PBEsol predicts that the point defect Nb$_{\mathrm{Ti}}$ in tetragonal Al$_{4}$Ni$_{2}$CoTi (P4/mmm, tetragonal) (1 in 4) has a N(E) within ~0.4 eV of E$_{F}$ of 0.568 states/eV per atom.

vdW-DF2 predicts that the point defect Y$_{\mathrm{Zr}}$ (15-fold site) in monoclinic Zn$_{7}$Pd$_{2}$Zr$_{3}$ (C2/m, monoclinic) (1 in 9) has a N(E) within ~0.4 eV of E$_{F}$ of 0.789 states/eV per atom.

HSE03 predicts that orthorhombic Nb$_{5}$Si$_{3}$ (Fmmm, orthorhombic) has a N(E) within ~0.4 eV of E$_{F}$ of 0.342 states/eV per atom.

PBEsol predicts that the point defect Zr$_{\mathrm{Pt}}$ (site 2 of 2) in TiAl3-type Pt$_{3}$V (1 in 27) has a N(E) within ~0.4 eV of E$_{F}$ of 0.896 states/eV per atom, a spin polarization near E$_{F}$ of 21.08 %, a total spin moment per cell of 4.982 Bohr magnetons and a maximum spin magnetic moment on a single atom of 0.697 Bohr magnetons.

HISS+SOC predicts that the point defect Ge$_{\mathrm{Si}}$ in hexagonal Al$_{6}$FeSi$_{2}$ (P$\bar{6}$2m, hexagonal) (1 in 6) has a N(E) within ~0.4 eV of E$_{F}$ of 0.233 states/eV per atom.

PBEsol predicts that the point defect V$_{\mathrm{Ir}}^{×}$ in rhombohedral Al$_{3}$IrMg$_{2}$ (R$\bar{3}$m, rhombohedral) (24-atom cell) has a N(E) within ~0.4 eV of E$_{F}$ of 0.346 states/eV per atom.

r2SCAN predicts that the point defect Nb$_{\mathrm{Pt}}$ in cubic Cu$_{3}$Pt (Pm$\bar{3}$m, cubic) (1 in 8) (remark: doubtful: the average over energy may be far from the value at the Fermi level itself, and can even change the other way) has a N(E) within ~0.4 eV of E$_{F}$ of 0.446 states/eV per atom.

mBEEF predicts that cubic Zn$_{4}$Se$_{5}$O$_{3}$ (P$\bar{4}$3m, cubic) has a N(E) within ~0.4 eV of E$_{F}$ of 0.958 states/eV per atom.